First-principles data

wurtzite GaN, iron–silicon defect pair (Fe_Ga–Si_Ga), charge +1, spin 5/2, about C1 symmetry, nucleus: Ga with 4 N at 1.94 to 1.96 Å, 3.2 Å from the atom with the most spin; DD-PBE0 on HSE06 geometries (remark: the sign means little, as η is near 1); ⁶⁹Ga quadrupole coupling constant 3.20 MHz